DFT results

[rev-vdW-DF2] surface reaction *HF → *F + *H on the Rh(111) surface already carrying 11.9 fluorine atoms per nm², slab cell with a surface area of 1.01 nm² (remark: this method missed its lab check on clean surfaces' barriers; the barrier may be too high, as the path starts above the reactants' lowest state; a lower path, on which other bonds change too, may exist; only an estimate, as no saddle converged; it binds differently on the clean surface): transition-state destabilisation relative to the clean surface, both energies referenced to the gas (positive = less stable) = 1.54 eV
[r²SCAN+rVV10//rev-vdW-DF2] decomposition of surface-bound CH3CH2I to surface-bound CH2CH2I and H on Mo(110) with 10.7 coadsorbed CO per nm², slab cell with a surface area of 1.12 nm² (remark: the same calculation in rev-vdW-DF2 missed its lab check on clean surfaces' barriers; the barrier may be too high, as the path starts above the reactants' lowest state; the clean surface's value is doubtful; further bonds break past the saddle): transition-state destabilisation relative to the clean surface, both energies referenced to the gas (positive = less stable) = 2.12 eV
[optB88-vdW//rev-vdW-DF2] the reaction Ru(CH2CHCHCH2)(PhEt)* → Ru(CH2CHCHCH2)* + PhEt* on Ru(10-15) precovered with 5.9 NH per nm², 1.69 nm² cell, PhEt: ethylbenzene (remark: the same calculation in rev-vdW-DF2 missed its lab check on clean surfaces' barriers; the barrier may be far too high, as the path may not begin at the reactant's lowest pose; the layer rearranges into a higher form than its reference, and a lower one may exist; the search may have missed a lower arrangement of the layer; the clean surface's value is doubtful): transition-state destabilisation relative to the clean surface, both energies referenced to the gas (positive = less stable) = 2.18 eV
[RPBE//rev-vdW-DF2] reaction Ir(hfac)(CO)2* → Ir(CF3C(O)CC(CF3)O)(CO)2* + H* on Ir(111) precovered with 11.2 Al per nm², 1.61 nm² cell, hfac: hexafluoroacetylacetonate (remark: the surface itself rearranges; the layer rearranges into a higher form than its reference, and a lower one may exist; the search may have missed a lower arrangement of the layer; only an estimate, as no saddle converged; it binds differently on the clean surface; further bonds break past the saddle): transition-state destabilisation relative to the clean surface, both energies referenced to the gas (positive = less stable) = -1.92 eV
[r²SCAN+rVV10//rev-vdW-DF2] the reaction Ni(iPr-dad)2* → Ni(iPr-dad)* + iPr-dad* on Ni/Si-terminated NiSi(111) precovered with 0.6 iPr-dad per nm², 1.54 nm² cell, iPr-dad: 1,4-diisopropyl-1,4-diazabutadiene (remark: the same calculation in rev-vdW-DF2 missed its lab check on clean surfaces' barriers; the layer rearranges into a higher form than its reference, and a lower one may exist; the clean surface's value is doubtful; DFT didn't follow the whole path; it binds differently on the clean surface): transition-state destabilisation relative to the clean surface, both energies referenced to the gas (positive = less stable) = 0.99 eV